First-principles data

- BaZn4Ge2Si in P4/mmm, No. 123: DFT-PBEsol (remark: without LO-TO splitting) ω_max(Γ) 236 cm⁻¹
- K2LiGaF6 in Fm-3m, No. 225, lattice parameters set to K2LiAlF6 values: DFT-PBEsol (remark: without LO-TO splitting) ω_max(Γ) 546 cm⁻¹
- TiSSe in Pnma: PET-OMAD-S (machine-learned potential) (remark: without LO-TO splitting) ω_max(Γ) 375 cm⁻¹
- rhombohedral BiFeO3 in R3c, +2% biaxial strain in the (10-10) plane: PET-OMat-S (machine-learned potential) (remark: without LO-TO splitting) ω_max(Γ) 610 cm⁻¹ [lab value: unstrained BiFeO3 (R3c): highest zone-centre phonon 598.84 cm⁻¹ (E mode, highest Raman-active mode)]